Computed values

Q: What does SevenNet-l3i5 (machine-learned potential) give for Ba4Sb3AsO14 (C2/m) (remark: doubtful: the cell and its end members may not have kept one structure)?
A: The Ba2Sb2O7–Ba2As2O7 mixing energy (Imma endmembers as reference) is -6.543 meV atom⁻¹.